{"compound": "ZnS", "space_group": "P63mc", "system": "at 12 GPa, started as wurtzite", "method": "PBE+D3(BJ)", "remark": "doubtful: it includes the strain energy of another functional's geometry", "enthalpy with the R3m phase taken as zero [meV atom⁻¹]": 3.03}